Calculated properties

Compound & Space group & Case & Theory & Lowest optical phonon at the zone centre (negative if imaginary) [cm⁻¹] \\
\hline
Pd3Au & I4/mmm & -2.25% biaxial strain in the (100) plane & HSE12 & 112.2 \\